Relaxed structures from a DFT study of these cases:
- a 2-atom Nb cluster on bare α-Al2O3(0001)
- a single Nb adatom on bare α-Al2O3(0001)
- a 3-atom Nb cluster on bare α-Al2O3(0001)
- a 4-atom Nb cluster on bare α-Al2O3(0001)
- a 5-atom Nb cluster on bare α-Al2O3(0001)
- a 6-atom Nb cluster on bare α-Al2O3(0001)

They can include metastable forms and reference structures, such as a clean host or a free molecule. Learned potentials proposed many of the starting structures, and made any amorphous part.

A slab (Al56Nb5O84, net moment 1 μB), relaxed in rev-vdW-DF2 with the first 35 atoms held:
145
Lattice="12.5758 0 0 -6.2879 10.891 0 0 0 25.3" pbc="T T F"
Al 0.001 0 2
Al 8.085 1.556 2
Al 3.594 3.112 2
Al -0.897 4.668 2
Al 7.187 6.224 2
Al 2.696 7.78 2
Al -1.796 9.336 2
O 11.002 0.59 2.137
O 1.299 1.069 2.137
O 3.871 1.453 2.137
O 6.511 2.146 2.137
O 9.383 2.625 2.137
O -0.621 3.009 2.137
O 2.019 3.702 2.137
O 4.892 4.181 2.137
O 7.464 4.565 2.137
O -2.472 5.258 2.137
O 0.401 5.737 2.137
O 2.972 6.121 2.137
O 5.612 6.814 2.137
O -4.091 7.293 2.137
O -1.519 7.677 2.137
O 1.121 8.369 2.137
O 3.994 8.848 2.137
O 6.565 9.233 2.137
O -3.37 9.925 2.137
O -0.498 10.404 2.137
O 2.074 10.789 2.137
Al 5.39 1.038 3.002
Al 0.899 2.593 3.002
Al 8.984 4.149 3.002
Al 4.492 5.705 3.002
Al 0.001 7.261 3.002
Al -4.49 8.817 3.002
Al 3.594 10.373 3.002
Al 2.697 0.519 3.306
Al 10.782 2.076 3.3
Al 6.286 3.631 3.3
Al 1.798 5.186 3.307
Al -2.694 6.743 3.302
Al 5.389 8.3 3.303
Al 0.899 9.852 3.3
O 4.273 0.066 4.307
O 6.785 0.558 4.284
O 9.601 0.931 4.285
O -0.21 1.623 4.304
O 2.299 2.113 4.307
O 5.101 2.494 4.305
O 7.867 3.181 4.282
O 10.391 3.672 4.3
O 0.614 4.047 4.311
O 3.374 4.727 4.31
O 5.887 5.229 4.299
O 8.703 5.606 4.298
O -1.112 6.288 4.302
O 1.405 6.778 4.306
O 4.205 7.153 4.298
O 6.967 7.845 4.299
O -3.086 8.34 4.301
O -0.284 8.71 4.3
O 2.476 9.395 4.298
O 4.995 9.89 4.299
O -4.776 10.276 4.307
Al 8.085 1.555 5.138
Al 3.589 3.105 5.213
Al -0.898 4.676 5.208
Al 7.187 6.228 5.192
Al 2.701 7.778 5.202
Al -1.791 9.335 5.201
Al 6.284 10.89 5.202
Al 5.386 1.033 5.64
Al 0.907 2.595 5.616
Al 8.985 4.161 5.629
Al 4.486 5.709 5.612
Al 0.004 7.251 5.615
Al -4.489 8.822 5.619
Al 3.593 10.363 5.636
O 8.342 0.113 6.47
O 11.194 0.489 6.485
O 3.884 1.675 6.529
O 6.697 2.051 6.481
O 9.201 2.514 6.458
O -0.615 3.205 6.533
O 2.192 3.585 6.536
O 4.711 4.083 6.531
O 7.452 4.785 6.474
O -2.281 5.135 6.516
O 0.217 5.637 6.53
O 2.985 6.316 6.531
O 5.772 6.698 6.533
O 8.302 7.201 6.501
O -1.497 7.874 6.533
O 1.294 8.254 6.517
O 3.804 8.734 6.498
O 6.574 9.444 6.513
O -3.19 9.82 6.514
O -0.667 10.296 6.506
O 1.112 1 6.563
Al 10.766 2.065 7.425
Al 6.298 3.64 7.427
Al 2.712 0.516 7.535
Al 1.795 5.177 7.531
Al -2.699 6.733 7.514
Al 5.38 8.313 7.522
Al 0.915 9.854 7.472
Al 8.089 1.569 7.685
Al 3.64 3.084 7.841
Al -0.937 4.638 7.833
Al 7.197 6.214 7.795
Al 2.696 7.807 7.813
Al -1.781 9.352 7.806
Al 6.262 10.885 7.818
O 9.618 1.08 8.564
O 7.73 3.149 8.589
O 8.716 5.808 8.627
O 6.957 0.492 8.675
O 2.504 1.996 8.723
O 5.205 2.663 8.741
O 10.483 3.49 8.713
O 0.604 4.235 8.692
O 3.207 4.617 8.698
O 6.076 5.086 8.696
O -1.312 6.167 8.711
O 1.58 6.674 8.686
O 4.206 7.385 8.705
O 6.784 7.738 8.68
O -2.902 8.231 8.681
O -0.253 8.941 8.702
O 2.299 9.359 8.665
O 5.147 9.778 8.658
O -4.777 10.481 8.69
O -2.188 10.864 8.669
O -0.451 1.521 8.75
Al 0.907 2.568 8.797
Al 4.494 5.718 8.798
Al -0.01 7.256 8.805
Al -4.489 8.814 8.846
Al 5.307 0.988 9.339
Al 9.013 4.264 9.317
Al 3.634 10.296 9.301
Nb 6.984 2.797 10.548
Nb 9.787 1.859 10.593
Nb 7.683 0.411 10.72
Nb 8.76 3.986 12.097
Nb 8.345 1.839 12.83

A slab (Al56Nb6O84, net moment 2 μB), relaxed in r2SCAN+rVV10 with the first 35 atoms held:
146
Lattice="12.5758 0 0 -6.2879 10.891 0 0 0 25.3" pbc="T T F"
Al 0.001 0 2
Al 8.085 1.556 2
Al 3.594 3.112 2
Al -0.897 4.668 2
Al 7.187 6.224 2
Al 2.696 7.78 2
Al -1.796 9.336 2
O 11.002 0.59 2.137
O 1.299 1.069 2.137
O 3.871 1.453 2.137
O 6.511 2.146 2.137
O 9.383 2.625 2.137
O -0.621 3.009 2.137
O 2.019 3.702 2.137
O 4.892 4.181 2.137
O 7.464 4.565 2.137
O -2.472 5.258 2.137
O 0.401 5.737 2.137
O 2.972 6.121 2.137
O 5.612 6.814 2.137
O -4.091 7.293 2.137
O -1.519 7.677 2.137
O 1.121 8.369 2.137
O 3.994 8.848 2.137
O 6.565 9.233 2.137
O -3.37 9.925 2.137
O -0.498 10.404 2.137
O 2.074 10.789 2.137
Al 5.39 1.038 3.002
Al 0.899 2.593 3.002
Al 8.984 4.149 3.002
Al 4.492 5.705 3.002
Al 0.001 7.261 3.002
Al -4.49 8.817 3.002
Al 3.594 10.373 3.002
Al 2.696 0.515 3.291
Al 10.783 2.068 3.285
Al 6.283 3.631 3.282
Al 1.8 5.19 3.274
Al -2.69 6.751 3.284
Al 5.392 8.302 3.285
Al 0.891 9.848 3.285
O 4.27 0.059 4.297
O 6.775 0.542 4.277
O 9.583 0.968 4.313
O -0.216 1.618 4.288
O 2.297 2.113 4.27
O 5.109 2.484 4.271
O 7.888 3.162 4.303
O 10.381 3.67 4.287
O 0.616 4.04 4.262
O 3.382 4.734 4.259
O 5.914 5.23 4.286
O 8.696 5.598 4.288
O -1.125 6.276 4.279
O 1.397 6.793 4.267
O 4.218 7.169 4.268
O 6.975 7.849 4.278
O -3.091 8.339 4.284
O -0.295 8.706 4.282
O 2.481 9.421 4.277
O 4.994 9.912 4.282
O -4.776 10.266 4.282
Al 3.597 3.108 5.13
Al -0.874 4.658 5.125
Al 8.027 1.514 5.171
Al 7.193 6.258 5.187
Al 2.695 7.804 5.152
Al -1.801 9.324 5.206
Al -6.277 10.886 5.186
Al 8.994 4.163 5.52
Al 5.361 1.004 5.638
Al 0.896 2.56 5.615
Al 4.512 5.727 5.59
Al -0.004 7.295 5.616
Al -4.478 8.824 5.601
Al 3.599 10.394 5.604
O 6.704 2.037 6.442
O 2.184 3.604 6.431
O 4.694 4.082 6.417
O 0.219 5.618 6.419
O 2.976 6.368 6.378
O 8.383 0.158 6.498
O 11.178 0.498 6.486
O 1.141 0.954 6.476
O 3.849 1.685 6.468
O -0.612 3.235 6.466
O 7.507 4.736 6.506
O -2.319 5.13 6.515
O 5.825 6.682 6.476
O 8.305 7.196 6.486
O -1.524 7.867 6.485
O 1.315 8.271 6.468
O 3.821 8.771 6.466
O 6.585 9.433 6.495
O -3.196 9.803 6.512
O -0.68 10.268 6.477
O 9.219 2.721 6.706
Al 1.834 5.234 7.234
Al 6.247 3.613 7.337
Al 2.735 0.535 7.525
Al -2.678 6.756 7.518
Al 5.39 8.28 7.49
Al 0.86 9.826 7.542
Al 10.846 2.064 7.553
Al 3.552 3.143 7.69
Al -0.85 4.672 7.657
Al 2.713 7.784 7.726
Al 0.032 0.009 7.762
Al 8.013 1.516 7.839
Al 7.178 6.209 7.798
Al -1.758 9.334 7.814
Al 9.003 4.063 8.212
O 5.108 2.687 8.527
O 3.173 4.751 8.469
O 1.548 6.633 8.535
O 6.871 0.43 8.629
O -0.352 1.529 8.592
O 6.013 5.061 8.63
O 8.725 5.733 8.578
O -1.218 6.151 8.64
O 4.226 7.318 8.555
O 2.31 9.295 8.63
O 5.181 9.785 8.623
O -2.156 10.887 8.627
O 9.594 1.146 8.658
O 2.494 2.093 8.706
O 7.612 3.097 8.678
O -1.944 3.628 8.716
O 0.611 4.202 8.69
O 6.8 7.734 8.655
O -2.905 8.211 8.664
O -0.259 8.823 8.661
O -4.745 10.491 8.653
Al -4.479 8.823 8.765
Al 3.606 10.372 8.798
Al 4.497 5.761 9.283
Al 0.029 7.233 9.304
Al 5.364 1.006 9.351
Al 0.864 2.476 9.38
Nb 1.93 5.237 10.205
Nb 5.793 3.52 10.338
Nb -0.64 4.668 10.501
Nb 3.128 2.671 11.003
Nb 3.932 4.8 11.824
Nb 0.814 3.357 11.893

A slab (Al56Nb6O84), relaxed in r2SCAN+rVV10 with the first 35 atoms held:
146
Lattice="12.5758 0 0 -6.2879 10.891 0 0 0 25.3" pbc="T T F"
Al 0.001 0 2
Al 8.085 1.556 2
Al 3.594 3.112 2
Al -0.897 4.668 2
Al 7.187 6.224 2
Al 2.696 7.78 2
Al -1.796 9.336 2
O 11.002 0.59 2.137
O 1.299 1.069 2.137
O 3.871 1.453 2.137
O 6.511 2.146 2.137
O 9.383 2.625 2.137
O -0.621 3.009 2.137
O 2.019 3.702 2.137
O 4.892 4.181 2.137
O 7.464 4.565 2.137
O -2.472 5.258 2.137
O 0.401 5.737 2.137
O 2.972 6.121 2.137
O 5.612 6.814 2.137
O -4.091 7.293 2.137
O -1.519 7.677 2.137
O 1.121 8.369 2.137
O 3.994 8.848 2.137
O 6.565 9.233 2.137
O -3.37 9.925 2.137
O -0.498 10.404 2.137
O 2.074 10.789 2.137
Al 5.39 1.038 3.002
Al 0.899 2.593 3.002
Al 8.984 4.149 3.002
Al 4.492 5.705 3.002
Al 0.001 7.261 3.002
Al -4.49 8.817 3.002
Al 3.594 10.373 3.002
Al 2.689 0.516 3.287
Al 10.781 2.071 3.29
Al 6.289 3.624 3.284
Al 1.792 5.187 3.287
Al -2.689 6.746 3.272
Al 5.392 8.307 3.283
Al 0.901 9.855 3.284
O 4.277 0.085 4.277
O 6.79 0.574 4.28
O 9.595 0.929 4.282
O -0.221 1.614 4.298
O 2.287 2.101 4.282
O 5.091 2.522 4.313
O 7.867 3.173 4.287
O 10.382 3.666 4.272
O 0.618 4.037 4.274
O 3.393 4.721 4.303
O 5.887 5.229 4.283
O 8.701 5.596 4.259
O -1.107 6.286 4.264
O 1.42 6.782 4.289
O 4.203 7.155 4.29
O 6.959 7.837 4.275
O -3.094 8.349 4.266
O -0.272 8.722 4.266
O 2.485 9.404 4.279
O 4.995 9.894 4.284
O -4.786 10.263 4.285
Al -0.89 4.662 5.137
Al 7.206 6.216 5.11
Al -1.789 9.356 5.147
Al 8.091 1.548 5.183
Al 3.538 3.082 5.183
Al 2.7 7.809 5.197
Al 6.282 10.883 5.203
Al 4.492 5.722 5.53
Al 5.391 1.058 5.601
Al 0.878 2.569 5.64
Al 8.979 4.113 5.607
Al 0.031 7.267 5.598
Al -4.494 8.856 5.612
Al 3.6 10.374 5.595
O -2.309 5.148 6.43
O 0.205 5.622 6.439
O 8.301 7.179 6.408
O -1.511 7.921 6.374
O 8.379 0.098 6.494
O 11.174 0.464 6.508
O 1.114 0.933 6.483
O 3.888 1.709 6.499
O 6.686 2.05 6.481
O 9.219 2.506 6.473
O -0.643 3.231 6.476
O 2.204 3.594 6.463
O 7.469 4.789 6.454
O 3.012 6.298 6.516
O 5.773 6.7 6.507
O 1.332 8.247 6.468
O 3.815 8.758 6.488
O 6.563 9.42 6.492
O -3.174 9.829 6.465
O -0.671 10.325 6.465
O 4.739 4.264 6.677
Al -2.656 6.786 7.205
Al 1.757 5.175 7.449
Al 2.663 0.491 7.537
Al 10.808 2.071 7.491
Al 6.343 3.617 7.53
Al 5.395 8.313 7.513
Al 0.898 9.829 7.49
Al 7.22 6.235 7.628
Al -0.933 4.687 7.698
Al -1.775 9.343 7.721
Al 8.11 1.559 7.762
Al 3.525 3.081 7.835
Al 2.675 7.756 7.81
Al -6.246 10.883 7.812
Al 4.503 5.622 8.256
O -1.333 6.298 8.46
O -2.946 8.194 8.524
O 6.974 0.447 8.623
O -0.374 1.548 8.627
O 2.392 1.984 8.637
O 5.106 2.702 8.65
O 7.717 3.083 8.588
O 0.583 4.248 8.6
O 8.692 5.768 8.636
O 1.51 6.643 8.63
O 4.242 7.3 8.579
O -0.273 8.869 8.556
O -2.183 10.849 8.629
O 9.626 1.149 8.655
O -2.039 3.611 8.689
O 3.139 4.639 8.663
O 6.148 5.19 8.708
O 6.883 7.691 8.676
O 2.305 9.292 8.653
O 5.185 9.766 8.665
O -4.749 10.385 8.665
Al 5.4 1.037 8.794
Al 3.606 10.369 8.753
Al 0.88 2.568 9.289
Al 8.904 4.078 9.331
Al 0.012 7.304 9.273
Al -4.448 8.805 9.319
Nb -2.582 6.793 10.147
Nb 7.492 6.268 10.434
Nb 0.895 4.91 10.722
Nb -1.458 3.764 10.875
Nb -0.616 6.257 11.833
Nb 9.316 4.776 11.893

A slab (Al56Nb6O84, net moment 2 μB), relaxed in r2SCAN+rVV10 with the first 35 atoms held:
146
Lattice="12.5758 0 0 -6.2879 10.891 0 0 0 25.3" pbc="T T F"
Al 0.001 0 2
Al 8.085 1.556 2
Al 3.594 3.112 2
Al -0.897 4.668 2
Al 7.187 6.224 2
Al 2.696 7.78 2
Al -1.796 9.336 2
O 11.002 0.59 2.137
O 1.299 1.069 2.137
O 3.871 1.453 2.137
O 6.511 2.146 2.137
O 9.383 2.625 2.137
O -0.621 3.009 2.137
O 2.019 3.702 2.137
O 4.892 4.181 2.137
O 7.464 4.565 2.137
O -2.472 5.258 2.137
O 0.401 5.737 2.137
O 2.972 6.121 2.137
O 5.612 6.814 2.137
O -4.091 7.293 2.137
O -1.519 7.677 2.137
O 1.121 8.369 2.137
O 3.994 8.848 2.137
O 6.565 9.233 2.137
O -3.37 9.925 2.137
O -0.498 10.404 2.137
O 2.074 10.789 2.137
Al 5.39 1.038 3.002
Al 0.899 2.593 3.002
Al 8.984 4.149 3.002
Al 4.492 5.705 3.002
Al 0.001 7.261 3.002
Al -4.49 8.817 3.002
Al 3.594 10.373 3.002
Al 2.696 0.52 3.286
Al 10.78 2.074 3.282
Al 6.29 3.63 3.284
Al 1.798 5.188 3.282
Al -2.695 6.743 3.281
Al 5.39 8.298 3.285
Al 0.898 9.853 3.284
O 4.271 0.059 4.288
O 6.793 0.558 4.282
O 9.596 0.929 4.281
O -0.216 1.616 4.286
O 2.299 2.113 4.286
O 5.1 2.491 4.284
O 7.868 3.175 4.281
O 10.382 3.669 4.268
O 0.615 4.04 4.271
O 3.382 4.731 4.281
O 5.889 5.229 4.279
O 8.694 5.606 4.281
O -1.113 6.292 4.268
O 1.406 6.783 4.279
O 4.205 7.161 4.284
O 6.97 7.841 4.287
O -3.095 8.345 4.282
O -0.285 8.714 4.281
O 2.486 9.401 4.277
O 5 9.897 4.288
O -4.776 10.268 4.287
Al -0.898 4.669 5.126
Al 0.008 0.002 5.183
Al 8.086 1.556 5.174
Al 3.591 3.114 5.176
Al 7.181 6.217 5.178
Al 2.693 7.786 5.175
Al -1.793 9.329 5.179
Al 5.389 1.035 5.584
Al 0.903 2.592 5.608
Al 8.974 4.148 5.606
Al 4.499 5.709 5.578
Al 0.007 7.266 5.609
Al -4.498 8.818 5.576
Al 3.595 10.368 5.577
O -2.281 5.149 6.438
O 0.218 5.617 6.436
O 8.389 0.098 6.498
O 11.174 0.481 6.492
O 1.101 0.97 6.486
O 3.88 1.659 6.479
O 6.685 2.03 6.47
O 9.206 2.516 6.452
O -0.626 3.221 6.461
O 2.203 3.603 6.466
O 4.705 4.103 6.5
O 7.464 4.792 6.462
O 2.992 6.325 6.478
O 5.785 6.701 6.486
O 8.307 7.208 6.488
O -1.532 7.888 6.453
O 1.318 8.261 6.453
O 3.814 8.764 6.49
O 6.583 9.439 6.494
O -3.222 9.786 6.528
O -0.69 10.308 6.476
Al 10.77 2.086 7.413
Al 1.794 5.202 7.419
Al -2.686 6.724 7.4
Al 2.693 0.525 7.486
Al 6.307 3.633 7.478
Al 5.391 8.297 7.486
Al 0.893 9.835 7.479
Al -0.897 4.679 7.663
Al -0.001 0.031 7.777
Al 8.09 1.576 7.758
Al 3.582 3.115 7.76
Al 7.214 6.204 7.769
Al 2.667 7.769 7.764
Al -1.774 9.303 7.776
O 6.972 0.451 8.618
O 9.623 1.163 8.635
O 2.472 2.003 8.606
O 5.11 2.696 8.619
O 7.7 3.102 8.573
O -2.042 3.591 8.605
O 0.627 4.23 8.598
O 6.08 5.116 8.64
O 8.763 5.775 8.61
O -1.264 6.218 8.558
O 1.526 6.648 8.583
O 4.204 7.359 8.621
O 6.804 7.742 8.619
O -0.256 8.886 8.582
O 2.288 9.292 8.637
O 5.169 9.798 8.627
O -4.776 10.495 8.647
O -2.191 10.842 8.626
Al 5.391 1.034 8.744
O -0.42 1.583 8.662
O 3.167 4.637 8.658
Al 4.495 5.698 8.715
O -2.898 8.18 8.694
Al -4.478 8.83 8.672
Al 3.581 10.374 8.69
Al 0.949 2.535 9.135
Al 8.902 4.134 9.233
Al 0.042 7.31 9.216
Nb -1.337 3.204 10.617
Nb -2.076 6.098 10.625
Nb 0.552 4.734 10.766
Nb 9.365 4.157 11.992
Nb -0.138 6.886 11.99
Nb -1.191 4.917 13.004

A slab (Al56Nb6O84), relaxed in r2SCAN+rVV10 with the first 35 atoms held:
146
Lattice="12.5758 0 0 -6.2879 10.891 0 0 0 25.3" pbc="T T F"
Al 0.001 0 2
Al 8.085 1.556 2
Al 3.594 3.112 2
Al -0.897 4.668 2
Al 7.187 6.224 2
Al 2.696 7.78 2
Al -1.796 9.336 2
O 11.002 0.59 2.137
O 1.299 1.069 2.137
O 3.871 1.453 2.137
O 6.511 2.146 2.137
O 9.383 2.625 2.137
O -0.621 3.009 2.137
O 2.019 3.702 2.137
O 4.892 4.181 2.137
O 7.464 4.565 2.137
O -2.472 5.258 2.137
O 0.401 5.737 2.137
O 2.972 6.121 2.137
O 5.612 6.814 2.137
O -4.091 7.293 2.137
O -1.519 7.677 2.137
O 1.121 8.369 2.137
O 3.994 8.848 2.137
O 6.565 9.233 2.137
O -3.37 9.925 2.137
O -0.498 10.404 2.137
O 2.074 10.789 2.137
Al 5.39 1.038 3.002
Al 0.899 2.593 3.002
Al 8.984 4.149 3.002
Al 4.492 5.705 3.002
Al 0.001 7.261 3.002
Al -4.49 8.817 3.002
Al 3.594 10.373 3.002
Al 2.694 0.517 3.289
Al 10.785 2.068 3.286
Al 6.28 3.631 3.278
Al 1.802 5.186 3.287
Al -2.688 6.751 3.279
Al 5.388 8.302 3.285
Al 0.897 9.85 3.286
O 4.283 0.063 4.274
O 6.79 0.555 4.282
O 9.588 0.959 4.308
O -0.219 1.619 4.287
O 2.303 2.114 4.283
O 5.109 2.483 4.277
O 7.877 3.164 4.288
O 10.387 3.678 4.292
O 0.618 4.042 4.281
O 3.384 4.729 4.277
O 5.915 5.222 4.282
O 8.69 5.596 4.269
O -1.125 6.265 4.3
O 1.392 6.783 4.281
O 4.206 7.159 4.281
O 6.969 7.858 4.261
O -3.088 8.335 4.273
O -0.291 8.708 4.277
O 2.479 9.407 4.288
O 4.985 9.911 4.282
O -4.78 10.273 4.283
Al 7.182 6.269 5.138
Al -0.001 0 5.194
Al 8.055 1.534 5.192
Al 3.598 3.109 5.178
Al -0.862 4.649 5.196
Al 2.691 7.779 5.184
Al -1.8 9.335 5.173
Al 8.984 4.155 5.469
Al 5.374 1.025 5.59
Al 0.913 2.58 5.6
Al 4.482 5.705 5.618
Al 0.005 7.26 5.591
Al -4.489 8.84 5.624
Al 3.599 10.38 5.597
O 4.72 4.061 6.435
O 5.821 6.697 6.433
O 8.291 7.18 6.431
O -3.165 9.827 6.441
O 8.379 0.137 6.495
O 11.165 0.477 6.519
O 1.114 0.966 6.486
O 3.888 1.656 6.492
O 6.69 2.029 6.479
O -0.601 3.218 6.481
O 2.2 3.589 6.476
O 7.554 4.723 6.53
O 0.188 5.636 6.501
O 2.962 6.343 6.452
O -1.506 7.874 6.466
O 1.294 8.26 6.478
O 3.814 8.76 6.486
O 6.545 9.441 6.46
O -0.672 10.31 6.483
O 9.188 2.643 6.587
O -2.39 5.112 6.553
Al 6.245 3.624 7.42
Al 2.689 0.488 7.497
Al 10.831 2.061 7.548
Al 1.839 5.186 7.498
Al -2.707 6.809 7.459
Al 5.39 8.281 7.458
Al 0.896 9.841 7.483
Al 7.164 6.282 7.707
Al 8.066 1.558 7.823
Al 3.598 3.133 7.768
Al -0.865 4.662 7.815
Al 2.73 7.747 7.776
Al -1.823 9.334 7.759
Al -6.246 10.837 7.796
Al 9.014 4.128 8.02
O 6.031 5.131 8.536
O 9.603 1.136 8.644
O 2.497 1.999 8.635
O 5.133 2.701 8.63
O 7.673 3.153 8.642
O -2.028 3.568 8.605
O 3.239 4.668 8.576
O 8.702 5.791 8.579
O 1.571 6.671 8.631
O 4.26 7.303 8.598
O 6.81 7.782 8.609
O -2.962 8.233 8.562
O -0.287 8.919 8.619
O 2.304 9.293 8.618
O -4.732 10.407 8.595
O -2.197 10.848 8.64
O 6.953 0.448 8.653
O -0.363 1.496 8.656
O 0.651 4.236 8.651
O -1.313 6.199 8.656
O 5.175 9.75 8.679
Al 5.372 1.032 8.786
Al 0.926 2.576 8.824
Al -0.001 7.267 8.791
Al 3.599 10.367 8.763
Al 4.45 5.683 9.319
Al -4.428 8.836 9.321
Nb 6.864 4.583 10.487
Nb 8.751 6.014 10.817
Nb 6.16 7.462 10.772
Nb 5.058 5.387 12.025
Nb -4.392 8.127 12.002
Nb 7.044 6.042 13.004

A slab (Al56Nb6O84), relaxed in PBEsol with the first 35 atoms held:
146
Lattice="12.5758 0 0 -6.2879 10.891 0 0 0 25.3" pbc="T T F"
Al 0.001 0 2
Al 8.085 1.556 2
Al 3.594 3.112 2
Al -0.897 4.668 2
Al 7.187 6.224 2
Al 2.696 7.78 2
Al -1.796 9.336 2
O 11.002 0.59 2.137
O 1.299 1.069 2.137
O 3.871 1.453 2.137
O 6.511 2.146 2.137
O 9.383 2.625 2.137
O -0.621 3.009 2.137
O 2.019 3.702 2.137
O 4.892 4.181 2.137
O 7.464 4.565 2.137
O -2.472 5.258 2.137
O 0.401 5.737 2.137
O 2.972 6.121 2.137
O 5.612 6.814 2.137
O -4.091 7.293 2.137
O -1.519 7.677 2.137
O 1.121 8.369 2.137
O 3.994 8.848 2.137
O 6.565 9.233 2.137
O -3.37 9.925 2.137
O -0.498 10.404 2.137
O 2.074 10.789 2.137
Al 5.39 1.038 3.002
Al 0.899 2.593 3.002
Al 8.984 4.149 3.002
Al 4.492 5.705 3.002
Al 0.001 7.261 3.002
Al -4.49 8.817 3.002
Al 3.594 10.373 3.002
Al 2.69 0.518 3.298
Al 10.782 2.073 3.301
Al 6.288 3.624 3.294
Al 1.792 5.186 3.3
Al -2.688 6.746 3.283
Al 5.392 8.306 3.292
Al 0.9 9.855 3.294
O 4.278 0.086 4.286
O 6.791 0.569 4.291
O 9.596 0.93 4.292
O -0.225 1.616 4.311
O 2.287 2.102 4.295
O 5.093 2.52 4.321
O 7.867 3.173 4.295
O 10.382 3.664 4.284
O 0.618 4.035 4.287
O 3.389 4.725 4.308
O 5.884 5.227 4.288
O 8.705 5.595 4.269
O -1.109 6.286 4.278
O 1.418 6.779 4.298
O 4.204 7.16 4.3
O 6.958 7.839 4.281
O -3.096 8.346 4.274
O -0.272 8.722 4.272
O 2.486 9.405 4.286
O 4.995 9.894 4.292
O -4.783 10.264 4.291
Al 7.203 6.215 5.116
Al 8.09 1.549 5.196
Al 3.544 3.092 5.204
Al -0.889 4.662 5.159
Al 2.696 7.805 5.21
Al -1.79 9.355 5.157
Al 6.286 10.881 5.211
Al 4.487 5.723 5.548
Al 5.389 1.053 5.612
Al 8.977 4.115 5.617
Al 0.035 7.263 5.618
Al -4.491 8.854 5.622
Al 3.597 10.372 5.592
Al 0.882 2.574 5.657
O 8.297 7.176 6.419
O -1.512 7.922 6.389
O 8.389 0.094 6.521
O 11.161 0.456 6.534
O 1.109 0.931 6.497
O 3.886 1.698 6.519
O 6.686 2.045 6.498
O 9.219 2.51 6.493
O -0.645 3.231 6.509
O 2.198 3.598 6.491
O 7.461 4.785 6.463
O -2.309 5.141 6.457
O 0.203 5.617 6.47
O 3.012 6.303 6.534
O 5.772 6.703 6.522
O 1.333 8.258 6.472
O 3.818 8.771 6.515
O 6.566 9.417 6.507
O -3.172 9.829 6.476
O -0.668 10.324 6.489
O 4.734 4.245 6.671
Al -2.658 6.785 7.215
Al 10.803 2.072 7.507
Al 6.332 3.617 7.544
Al 1.756 5.189 7.518
Al 5.398 8.31 7.535
Al 0.895 9.817 7.526
Al 2.667 0.487 7.553
Al 7.213 6.228 7.644
Al -0.926 4.693 7.744
Al -1.767 9.337 7.747
Al 8.105 1.557 7.787
Al 2.673 7.761 7.833
Al -6.242 10.877 7.829
Al 3.518 3.085 7.854
Al 4.5 5.63 8.303
O -1.343 6.308 8.493
O -2.963 8.202 8.538
O -0.391 1.539 8.647
O 7.699 3.077 8.617
O 8.686 5.756 8.647
O 1.506 6.67 8.64
O 4.247 7.313 8.613
O -0.272 8.857 8.599
Al 3.615 10.374 8.637
O 6.977 0.44 8.654
O 9.628 1.167 8.686
O 2.392 1.975 8.663
O 5.102 2.712 8.674
O 0.578 4.265 8.684
O 3.141 4.637 8.692
O 6.15 5.182 8.735
O 6.891 7.671 8.731
O 2.3 9.298 8.678
O 5.202 9.755 8.694
O -4.75 10.397 8.695
O -2.194 10.839 8.663
Al 5.395 1.037 8.767
O -2.034 3.617 8.76
Al 0.872 2.545 9.312
Al 8.877 4.072 9.374
Al 0.021 7.287 9.352
Al -4.457 8.823 9.374
Nb -2.615 6.83 10.128
Nb 7.546 6.293 10.45
Nb -1.567 3.585 10.899
Nb 0.595 4.664 10.898
Nb -0.889 6.123 11.821
Nb 9.144 4.868 11.921
